Calculated properties

Q: What does DFT-PBEsol give for Co₄Ni in #71?
A: The volume per atom is 10.4 Å³/atom.

Task: estimate the GAM result for AlGaB2N3Sb in R3m (2 + 2 superlattice) (remark: doubtful: differences from other cells or methods may come from unequal k-meshes, smearings or other settings).
Answer: density of states within about 0.4 eV of the Fermi energy 0.117 states/eV per atom